Computed values

* Cl on O's site in amorphous In-Ga-Zn oxide (In:Ga:Zn = 1:1:4): DD-PBE0 (remark: a learned potential made the glass; not checked against measurements; the sites that gave a value needn't be typical) standard deviation over sites of the Fermi level, counted upwards from the conduction band minimum, at which the ion takes two electrons and parts into a neutral O vacancy and a distant ion (charge +1) 0.19 eV